The recoil ejection of CuH from the surface of initially adsorbate-free Cu(111) slab with H added at an areal density of 6.1 nm⁻² (kick along the outward normal to the group CuH as a whole with ligands that it shared with its neighbours, which has 9 Cu-Cu, 1 Cu-H and 2 H-Cu bonds to the surface and whose Cu lies 0.94 Å below the highest atom, 0.66 nm² cell at 0 K) was studied in r²SCAN molecular dynamics (remark: this method missed its lab check on differences between elements' cohesive energies; it probably has to squeeze past another atom), where its threshold recoil energy (at which the Cu leaves as Cu) equals 5.22 eV.